KSi₃P₃ (Pbam) was studied in HSE06, where its calculated energy band gap equals 2.13 eV.
Within r2SCAN+rVV10, LaZn₂AlSi (Imm2) is found to have a mean atomic volume of 18.9 A^3/atom.
Within r²SCAN, the Au₃Ti₆N₄ (0001) surface (P-31m) is found to have a WF of 4.25 eV.
Within r²SCAN, BiW₂O₇ (P2/c) is found to have a G of 74 GPa and a Young modulus of 178 GPa.
Within r2SCAN+U, SrCrO₃ (strontium chromite) (P4/mmm) is found to have a theoretical density of 5.59 g/cm3 and a decomposition energy (negative if stable) of 32 meV atom⁻¹.
LiNi3Al2 (P-3m1) was studied in r²SCAN, where its G equals 42 GPa and its Young modulus equals 115 GPa.
Within HSE06, NaBiNiWO₆ (P2₁) is found to have a formation energy per atom of -1.75 eV/atom.
Within HSE06, Ba2AuAs (Fm-3m) is found to have a calculated smallest direct band-gap energy E_g,dir of 1.24 eV and a calculated band gap with SOC of 0.87 eV.
Al₂IrO₆ (P4₂/mnm) was studied in r²SCAN, where its theoretical density equals 6.67 g/cm3, its decomposition energy (negative if stable) equals 42 meV atom⁻¹, its cohesive energy equals 5.62 eV/atom and its DOS at the Fermi level equals 0.13 per eV per atom.
Within r2SCAN+rVV10, YSi₃ (R-3m) is found to have a mean atomic volume of 19.9 A^3/atom.
Within r²SCAN, RbBa₄Nb₁₃O₂₂ (I4mm) is found to have a DOS at the Fermi level of 0.207 per eV per atom.
Within r²SCAN, the ZrW₂O₆ (011) surface (P2₁/c) is found to have a WF of 4.44 eV.